Crystal	Space group	Case	Functional	HSE06 absorption coefficient at 214 nm [per μm]	ion-clamped IPA dielectric constant computed on HSE06 bands	V_d (HSE06 bands)
Na2MnO3	#12	wavelength: 214	HSE06 with independent particles	55.27	4.26	14.6